When cubic Cu$_{3}$ZnS$_{4}$ (P-43m) is calculated with DFT-PBEsol, the volume is 17.5 Å³/atom.
When V$_\text{Ir}^{0}$ (4-fold site) in tetragonal Ga$_{4}$CoIr$_{3}$Y$_{2}$ (P-4m2) (periodic cell with 30 atoms) is calculated with DFT-HSE06, the mean density of states in a window of roughly ±0.4 eV centred on E$_{F}$ is 0.409 states/eV per atom.
When trigonal WV$_{5}$Ta$_{4}$C$_{5}$ (P3m1) is calculated with DFT-r2SCAN, the cell parameter a is 3.009 Å and the cell length c is 23.39 Å.
We ran DFT-HSE06 on V$_\text{O}^{0}$ (2-fold site) in monoclinic Nb$_{2}$Sr$_{2}$O$_{7}$ (C2/m) (periodic cell with 33 atoms) and found that its calculated width of the largest electronic gap close to E$_{F}$ is 3.559 eV and its calculated energy gap between occupied and unoccupied states is 3.559 eV. In experiments on undoped Nb2Sr2O7 (layered perovskite, Cmc21), the band gap is 3.9 eV.
When the (11-20) face of rhombohedral B$_{2}$PSb (R3m) (t$_{film}$ = 6.9 Å) is calculated with DFT-r2SCAN, the ionization potential (IP) is 5.23 eV.
We ran WC on tetragonal Al$_{6}$PtNi$_{3}$Ru$_{2}$ (P4/mmm) and found that its mean density of states in a window of roughly ±0.4 eV centred on E$_{F}$ is 0.397 states/eV per atom.
We ran DFT (LDA) on the (110) surface of Ba5Ga (P4/mmm) (11.7 Å film) (remark: doubtful: it includes the strain energy of another functional's geometry) and found that its γ$_{surf}$ is 0.61 J/m^2.
We ran DFT-r2SCAN on Ta3WC3 (R3m) and found that its cell parameter a is 3.087 Å, its cell length c is 30.56 Å, its ρ is 15.07 g/cc, its average nearest-neighbor distance is 2.183 Å and its shortest nearest-neighbor distance is 2.168 Å.
When wurtzite-derived Zn$_{2}$PN$_{3}$ is calculated with WC, the enthalpy of formation is -0.62 eV/atom.
When monoclinic BiCd$_{2}$Ag$_{3}$O$_{6}$ (C2/m) is calculated with MACE-MPA-0 (machine-learned potential), the compression modulus is 83 GPa.
We ran DFT-r2SCAN on Ir5RhAl6 (Cmmm) and found that its cell parameter a is 4.232 Å, its b-axis length is 12.70 Å, its cell length c is 5.973 Å, its ρ is 12.69 g/cc, its average nearest-neighbor distance is 2.584 Å and its shortest nearest-neighbor distance is 2.580 Å.
We ran DFT-HSE06 on tetragonal Pt$_{8}$Nb (I4/mmm) and found that its calculated band-gap energy is 0.00 eV.